According to r2SCAN+U+rVV10, VIBr2 in #2 has a formation energy of -0.89 eV/atom.
According to r2SCAN, Mn2FePt4Ga in #139 has a formation energy of -0.64 eV/atom.
At the r2SCAN+rVV10 level, Ta3WS8 in #160 shows a formation energy of -1.12 eV/atom.
According to r2SCAN, ordered Ba0.5Sr0.5Be2P2 in #123 has a formation energy of -0.85 eV/atom.
At the r2SCAN level, LiFeAlH6 in P6322 shows a formation energy of -0.22 eV/atom.
According to r2SCAN, Li4Mn2ZnGeAs2 in #44 has a formation energy of -0.49 eV/atom.
According to optB86b-vdW, RhSBr in #59 has a formation energy of -0.48 eV/atom.
According to r2SCAN, MgCuAs in #129 has a formation energy of -0.31 eV/atom.
At the r2SCAN level, NaYMgF6 in #143 shows a formation energy of -3.89 eV/atom.
According to PBE, Li4U3Bi4 in #164 has a formation energy of -0.12 eV/atom.
At the r2SCAN level, PaBC in #141 shows a formation energy of -0.69 eV/atom.
At the PBE level, Ta9W2B8 in #71 shows a formation energy of -0.70 eV/atom.
According to r2SCAN, NaCrH3 in #62 has a formation energy of -0.11 eV/atom.
According to PBEsol, Lu2Co9Pt7 in #123 has a formation energy of -0.40 eV/atom.
At the r2SCAN level, Tl3Fe5O9 in #2 shows a formation energy of -1.34 eV/atom.
At the r2SCAN level, KAgS in #62 shows a formation energy of -0.81 eV/atom.
At the r2SCAN+U level, LiUNbO6 in #14 shows a formation energy of -3.02 eV/atom.
At the PBE level, Tm2Ir3PtB4 in #5 shows a formation energy of -0.69 eV/atom.
According to r2SCAN+D4, ZrNb2I6 in #2 has a formation energy of -0.75 eV/atom.
According to r2SCAN, Cs2AgBiI6 (cesium silver bismuth iodide) in #87 has a formation energy of -1.01 eV/atom.
According to r2SCAN+rVV10, P2SeS2 in #8 has a formation energy of -0.10 eV/atom.
At the HSEsol level, Rb2CuSbBr6 in I4/m shows a formation energy of -1.12 eV/atom.
According to r2SCAN, La2MoO6 in #157 has a formation energy of -2.80 eV/atom.
At the PBE level, Ag2MgHfO4 in #15 shows a formation energy of -2.01 eV/atom.
According to r2SCAN+D4, AlAsO3 (aluminum arsenite) in #62 has a formation energy of -2.10 eV/atom.
According to PBE, Co2VSn in Fm-3m has a formation energy of -0.07 eV/atom.
According to r2SCAN+rVV10, CsNa2I3 in #71 has a formation energy of -1.54 eV/atom.
According to PBE, Na3Se in #221 has a formation energy of -0.55 eV/atom.
According to HSE06, Ra2LaTaO6 in #87 has a formation energy of -3.12 eV/atom.
According to r2SCAN+rVV10, GdBrCl in #164 has a formation energy of -2.19 eV/atom.
At the r2SCAN level, TiVAs in I4/mmm shows a formation energy of -0.86 eV/atom.
At the r2SCAN level, Cr2CCl2 in #164 shows a formation energy of -0.83 eV/atom.